{"compound": "low quartz (SiO2)", "system": "defect pair of a substitutional carbon impurity at the oxygen site and the copper interstitial (C_O–Cu_i), charge +1, spin 1, about C1 symmetry, nucleus: O with 2 Si at 1.65 to 1.66 Å and 1 Cu at 2.11 Å, 3.56 Å from the atom with the most spin", "method": "r2SCAN on HSE06 geometries", "remark": "the ground state is unsure; in a test radical the isotropic part was over 25% off the all-electron value", "isotropic hyperfine interaction with the oxygen-17 nucleus [MHz]": -5.69, "oxygen-17 anisotropic hyperfine constant b, defined by A∥ = a + 2b [MHz]": -1.56}
{"compound": "monoclinic HfO2", "space_group": "P21/c", "system": "defect pair of the hydrogen interstitial and an oxygen self-interstitial (H_i–O_i), charge 0, spin 1/2, about C1 symmetry, nucleus: O with 1 H at 0.97 Å and 3 Hf at 2.26 to 2.38 Å, part of the defect, 2.02 Å from the atom with the most spin", "method": "r2SCAN on HSE06 geometries", "remark": "this charge is never the stable one; in a test radical the isotropic part was over 25% off the all-electron value", "isotropic hyperfine interaction with the oxygen-17 nucleus [MHz]": -82.7, "oxygen-17 anisotropic hyperfine constant b, defined by A∥ = a + 2b [MHz]": -44.9}